Calculated properties

With RPBE, we obtain for the Σ13 (510)[001] symmetric tilt grain boundary in fcc Ir (remark: the same calculation in r2SCAN missed its lab check) a grain boundary energy of 1.730 J/m².
Calculations on the Σ61 (650)[001] symmetric tilt grain boundary in diamond-cubic Si with HSE06 (remark: not checked against measurements; may depend on the cell's size) yield a grain boundary energy of 0.595 J/m².